Computed values

BaS, (110) film, about 11 Å thick by PBEsol => a 4.499 Å, b lattice parameter 6.362 Å, average nearest-neighbor distance 3.071 Å, vertical height h between the lowest and highest atoms 8.713 Å